Simulation summary

Crystal, System, Functional, Remark, Lower limit of log_10[R_uptake(W(110))/R_uptake(SiO₂)] at 150 °C, Lower limit of log_10[R_uptake(W(110))/R_uptake(SiO₂)] at 250 °C, Lower limit of log_10[R_uptake(W(110))/R_uptake(SiO₂)] at 350 °C, "Upper bound of log_10(r_W(110)/r_SiO₂), r = uptake rate, at 150 °C", "Upper bound of log_10(r_W(110)/r_SiO₂), r = uptake rate, at 250 °C", "Upper bound of log_10(r_W(110)/r_SiO₂), r = uptake rate, at 350 °C"
"bare tungsten(110) versus amorphous SiO₂, OH coverage 4.1 nm⁻²", "initial uptake of tricarbonyl(1,3-cyclohexadiene)ruthenium with no inhibitor, precursor at 10 Pa", transition-state theory on r2SCAN+rVV10 (no better than guessing on published processes), "this method missed its lab check on sticking probabilities; first steps on ideal surfaces, not a film's selectivity; one patch of a glass that a learned potential made; the limits are for a further step that takes 1 s or no time; the slab has a lower form; this approach missed its lab check on selectivity; uptake on SiO2 may be too low; uptake on W(110) may be too high", 4.6, 4.8, 4.9, 12.4, 13.5, 12.0